{"compound": "4H-SiC", "system": "P_C–V_C, at the h site of C and the k site of C, spin moment 0 μB in charge state +1 and 1 μB in charge state 0", "method": "HISS", "remark": "one charge is never the lowest (negative U); such barriers missed their lab check, and real ones can be far lower", "Marcus capture barrier (electron capture at charge +1) [eV]": 0.06, "classical capture barrier from the configuration-coordinate curves (hole capture at charge 0) [eV]": 1.89, "Marcus capture barrier (hole capture at charge 0) [eV]": 1.60}